DFT results

BaLaHf2O6 in P4/mmm, tetragonal
functional: DFT-PBEsol
lowest Γ-point phonon frequency excluding acoustic modes (imaginary reported as negative): -59.73 cm-1

NaCdIrH6 in F-43m, cubic
functional: vdW-DF2
lowest Γ-point phonon frequency excluding acoustic modes (imaginary reported as negative): -167.2 cm-1

Li2Sr2BrCl5 in P1, triclinic, on the lattice of Li2Ca2BrCl5
functional: DFT (r2SCAN)
lowest Γ-point phonon frequency excluding acoustic modes (imaginary reported as negative): 70.87 cm-1

Pd3In in P63/mmc
functional: DFT-PBEsol
lowest Γ-point phonon frequency excluding acoustic modes (imaginary reported as negative): 47.50 cm-1
ab-plane electron-phonon resistivity at room temperature: 25.46 uOhm cm
e-ph resistivity at room temperature (I ∥ c): 15.19 uOhm cm
λep: 0.300
electron MFP at room temperature: 9.650 nm

Sr2IrGe in Amm2, orthorhombic
functional: DFT-PBEsol
lowest Γ-point phonon frequency excluding acoustic modes (imaginary reported as negative): 61.13 cm-1
λep: 0.326
electron MFP at room temperature: 6.150 nm

CuHg2AlSe4 in I-42m
functional: DFT-PBEsol
lowest Γ-point phonon frequency excluding acoustic modes (imaginary reported as negative): 34.61 cm-1
directionally averaged lattice thermal conductivity κL at room temperature: 1.468 W m-1 K-1
lattice thermal conductivity κ⊥ (normal to c) at room temperature: 1.683 W m-1 K-1
κL along the c axis at room temperature: 1.039 W m-1 K-1
average lattice thermal conductivity of the isotopically pure crystal at room temperature: 1.476 W m-1 K-1

CuAl2AsSe2 in I-4m2, tetragonal
functional: DFT-PBEsol
lowest Γ-point phonon frequency excluding acoustic modes (imaginary reported as negative): 59.99 cm-1

KLuO2 in P6_3/mmc, hexagonal, +6.75% shear strain between [1-100] and [11-20]
functional: MACE-MPA-0 (machine-learned potential)
lowest Γ-point phonon frequency excluding acoustic modes (imaginary reported as negative): 37.73 cm-1

Y3Zn2In in P4/mmm
functional: DFT (r2SCAN)
lowest Γ-point phonon frequency excluding acoustic modes (imaginary reported as negative): 72.25 cm-1

TaPt in Cmcm
functional: DFT-PBEsol
lowest Γ-point phonon frequency excluding acoustic modes (imaginary reported as negative): 87.53 cm-1

ZrPt2SSe5 in P3m1, trigonal, +2.25% uniaxial strain along [0001]
functional: r2SCAN+D3(BJ)
lowest Γ-point phonon frequency excluding acoustic modes (imaginary reported as negative): 21.81 cm-1

V2CPb in P6_3/mmc, hexagonal
functional: DFT-PBEsol
lowest Γ-point phonon frequency excluding acoustic modes (imaginary reported as negative): 47.75 cm-1

YScInN3 in P3m1, trigonal, -2.25% biaxial strain in the (10-10) plane
functional: DFT (r2SCAN)
lowest Γ-point phonon frequency excluding acoustic modes (imaginary reported as negative): 110.0 cm-1
directionally averaged lattice thermal conductivity κL at room temperature: 12.84 W m-1 K-1
lattice thermal conductivity κ⊥ (normal to c) at room temperature: 14.14 W m-1 K-1
κL along the c axis at room temperature: 10.25 W m-1 K-1
average lattice thermal conductivity of the isotopically pure crystal at room temperature: 12.85 W m-1 K-1

KNbS2 in P6_3/mmc, hexagonal
functional: DFT (r2SCAN)
lowest Γ-point phonon frequency excluding acoustic modes (imaginary reported as negative): 53.12 cm-1
directionally averaged lattice thermal conductivity κL at room temperature: 12.49 W m-1 K-1
lattice thermal conductivity κ⊥ (normal to c) at room temperature: 15.74 W m-1 K-1
κL along the c axis at room temperature: 5.976 W m-1 K-1
average lattice thermal conductivity of the isotopically pure crystal at room temperature: 12.78 W m-1 K-1

HgSiAsH in P3m1, trigonal
functional: rev-vdW-DF2
lowest Γ-point phonon frequency excluding acoustic modes (imaginary reported as negative): 19.03 cm-1

In5P2AsSb2 in I-4m2
functional: DFT-PBEsol
lowest Γ-point phonon frequency excluding acoustic modes (imaginary reported as negative): 31.09 cm-1